Computed values

C (Fd-3m); HSE06@PBE; calculated largest gap near EF: 5.269 eV; calculated ε(lowest unoccupied) − ε(highest occupied): 5.269 eV [lab value: band gap = 5.48 eV (diamond, 0 K)]
SnSi4Ge5 (Cm), B substituting for Si (site 4 of 4), 1 in 12; LDA; calculated largest gap near EF: 0.296 eV; calculated ε(lowest unoccupied) − ε(highest occupied): 0.000 eV
GaAl2Sb3 (P3m1); PBEsol; calculated largest gap near EF: 0.472 eV; calculated ε(lowest unoccupied) − ε(highest occupied): 0.472 eV
trigonal ordered Hf0.5Zr0.5SSe (P3m1); HSE06; calculated largest gap near EF: 1.153 eV; calculated ε(lowest unoccupied) − ε(highest occupied): 1.153 eV
trigonal Se (P3121), substitutional bromine (BrSe), 3.7% Br; PBE+D3(BJ); calculated largest gap near EF: 0.219 eV; calculated ε(lowest unoccupied) − ε(highest occupied): 0.000 eV [lab value: undoped Se (P3121): band gap = 1.86 eV]
PtSe2, sheet; PBEsol; calculated largest gap near EF: 1.383 eV; calculated ε(lowest unoccupied) − ε(highest occupied): 1.383 eV
trigonal C6Si5Sn (P3m1); PBE+D3(BJ); calculated largest gap near EF: 0.958 eV; calculated ε(lowest unoccupied) − ε(highest occupied): 0.958 eV
monoclinic ordered Ge2.5Si0.5N4 (Pm), aluminum substitutional on germanium (AlGe) (site 3 of 5), 10% Al; vdW-DF-cx; calculated largest gap near EF: 2.324 eV; calculated ε(lowest unoccupied) − ε(highest occupied): 0.000 eV
Y2InGaAl2N6 (P1), neutral In-on-Y antisite (site 1 of 2), 36-atom cell; HSEsol; calculated largest gap near EF: 2.982 eV; calculated ε(lowest unoccupied) − ε(highest occupied): 2.982 eV
orthorhombic ordered ZnS0.75Se0.25 (Pmm2), bismuth substitutional on selenium (BiSe), 1 in 4; mBJ; calculated largest gap near EF: 1.337 eV; calculated ε(lowest unoccupied) − ε(highest occupied): 0.710 eV
rhombohedral AlLiS2 (R3m), neutral interstitial hydrogen atom (H_i), 28-atom cell; PBE+D3; calculated largest gap near EF: 1.730 eV; calculated ε(lowest unoccupied) − ε(highest occupied): 0.000 eV
Ca3CdO4 (Cmmm), P substituting for O (next to 5 Ca and 1 Cd), 1 in 16; PBEsol; calculated largest gap near EF: 1.309 eV; calculated ε(lowest unoccupied) − ε(highest occupied): 0.000 eV